AlInWO6 (P312)
functional: SevenNet-0+D3(BJ) (machine-learned potential)
K0: 211 GPa

Na₃TeO₄Cl (P-43m)
functional: GGA-PBEsol
K0: 34 GPa

Hf₂SrBa₃S₈ (C2)
functional: PET-OMat-S (machine-learned potential)
K0: 28 GPa

PdLaAs (F-43m)
functional: AM05
K0: 93 GPa